Simulation summary

compound & symmetry & case & method & work function [eV] \\
\hline
monoclinic intermetallic Au$_{8}$In & No. 12 & (100) slab, 12.9 Å film & DFT (r2SCAN) & 4.89 \\
AlB2-type YB$_{2}$ & - & (10$\bar{1}$1) slab, 11.4 Å film & SG4 & 3.08 \\
monoclinic intermetallic Ca$_{4}$IrCu & No. 15 & (001) slab, 10.6 Å film & vdW-DF3-opt1 & 2.87 \\
hexagonal intermetallic Mg$_{3}$Y$_{3}$Rh$_{2}$Zn & No. 189 & (10$\bar{1}$0) slab, 12.8 Å film & DFT-PBEsol & 3.15 \\